{"formula": "HfZrS4", "sg": "P1", "xc": "PET-OMat-S+D3(BJ) (machine-learned potential)", "energy relative to the C2/m ordering with 33% unlike pairs [meV per atom]": 0.328}